Calculated properties

We ran r2SCAN on LuO$_9$Ta$_3$ (space group Pnma, orthorhombic) (300 K) and found that its third-order force as a percentage of the second-order force for classical thermal displacements is 12, its percent 4-phonon contribution to τ⁻¹ of heat-carrying phonons is 6 and its 100 × κ$_C$/(κ$_P$ + κ$_C$) is 17.
When Rb$_2$S (space group Pnma, orthorhombic) (300 K) is calculated with r²SCAN+rVV10, the third-order force as a percentage of the second-order force for classical thermal displacements is 27, the percent 4-phonon contribution to τ⁻¹ of heat-carrying phonons is 19 and the 100 × κ$_C$/(κ$_P$ + κ$_C$) is 21.
When B$_2$FeInO$_6$ (space group R$\bar{3}$, rhombohedral) (600 K) is calculated with r²SCAN+U, the third-order force as a percentage of the second-order force for classical thermal displacements is 18, the percent 4-phonon contribution to τ⁻¹ of heat-carrying phonons is 7 and the 100 × κ$_C$/(κ$_P$ + κ$_C$) is 7.
We ran r²SCAN+rVV10 on AuInSe2 (space group P42/m) (at 300 K) and found that its third-order force as a percentage of the second-order force for classical thermal displacements is 22, its percent 4-phonon contribution to τ⁻¹ of heat-carrying phonons is 16 and its 100 × κ$_C$/(κ$_P$ + κ$_C$) is 9.